Simulation summary

With r2SCAN+rVV10, we obtain for the band of the O-H stretch of weakly hydrogen-bonded OH bonded to Si (one mode per cell) at the reacting site before the step O-Hf(C5H5)(NMe2)(OH)* + H2O → O-Hf(C5H5)(OH)2* + HNMe2 (earlier: HfCp(NMe2)3 binds at O-H and loses NMe2 as HNMe2, then H2O replaces the grafted group's NMe2 with OH, releasing HNMe2) on α-cristobalite SiO2(101) with 4.9 single silanols per nm² (1.6 nm² cell) (remark: such values missed their lab check in r2SCAN+rVV10) a wave number (harmonic) of 3675 cm⁻¹ and a vibrational wavenumber in the harmonic approximation with hydrogen exchanged for deuterium of 2678 cm⁻¹.